Calculated properties

Formula	System	Functional	Remark	Result
ZrCp(NMe2)3 adsorbed on Ru(0001), with a full layer of H in fcc hollows	coverage 0.99 per nm², intact	r2SCAN+rVV10	not checked against measurements; at best metastable, as a reacted form is lower in r2SCAN+rVV10	adsorption energy (negative if bound) -1.08 eV
PH₃ adsorbed on amorphous SiO₂ with 4.1 F per nm²	molecularly adsorbed at 0.69 per nm²	ωB97M-V//r2SCAN+rVV10	not checked against measurements; one small patch, and a learned potential made the glass; the surface is metastable, as it has a lower form	adsorption energy (negative if bound) -0.31 eV
MgCp2 adsorbed on bare Si(100), with buckled dimers (p(2×2))	coverage 0.85 per nm², intact	r2SCAN+rVV10	this method missed its lab check; partly dissociated, with a bond stretched by over 18%	adsorption energy (negative if bound) -2.13 eV
AlCl3 adsorbed on hydroxylated α-Al2O3(0001), with 15.3 bridging OH per nm²	coverage 0.73 per nm², intact	rev-vdW-DF2//r2SCAN+rVV10	not checked against measurements; counts from the monomer, though the vapour can be largely dimers	adsorption energy (negative if bound) -2.36 eV
SiCl4 adsorbed on β-Si3N4(10-10) with 4.5 NH2 and 4.5 NH per nm²	coverage 0.76 per nm², intact	rev-vdW-DF2//r2SCAN+rVV10	not checked against measurements	adsorption energy (negative if bound) -0.74 eV
atomic H adsorbed on bare 4H-SiC(11-20)	0.93 adsorbates per nm²	RPBE-D3//r2SCAN+rVV10	the same calculation in r2SCAN+rVV10 missed its lab check	adsorption energy (negative if bound) -3.10 eV; adsorption energy (against half a free H2 molecule) -0.81 eV
AlCl₃ on aminated m-HfO₂(001) (3.8 bridging NH₂ and 3.8 bridging OH per nm²)	molecularly adsorbed at 0.95 per nm²	ωB97M-V//r2SCAN+rVV10	not checked against measurements; counts from the monomer, though the vapour can be largely dimers; the surface is metastable, as it has a lower form	adsorption energy (negative if bound) -2.66 eV
CpH adsorbed on Ir(111), with a quarter layer of O in fcc hollows (2×2)	molecularly adsorbed at 0.98 per nm²	vdW-DF2	not checked against measurements; a bond of the surface opens	adsorption energy (negative if bound) -0.28 eV
TaCl₅ on clean Cu(111)	molecularly adsorbed at 1.14 per nm²	r2SCAN+rVV10	this method missed its lab check	adsorption energy (negative if bound) -1.60 eV
Al(CH3)2Br adsorbed on Al-terminated Al3Ta(110)	-	rev-vdW-DF2	this method missed its lab check	adsorption energy (negative if bound) -1.56 eV; formation energy (against Al(s), HBr(g), CH4(g) and H2(g)) -1.40 eV
Mo(N(CH3)2)4 adsorbed on Si-terminated hexagonal MoSi2(10-11)	-	r2SCAN+rVV10//rev-vdW-DF2	the same calculation in rev-vdW-DF2 missed its lab check	adsorption energy (negative if bound) -2.89 eV; formation energy (against Mo(s), CH4(g), NH3(g) and H2(g)) 7.35 eV
MoOF adsorbed on Mo(111)	-	RPBE//rev-vdW-DF2	the same calculation in rev-vdW-DF2 missed its lab check	adsorption energy (negative if bound) -5.28 eV; formation energy (against Mo(s), HF(g), H2O(g) and H2(g)) -2.44 eV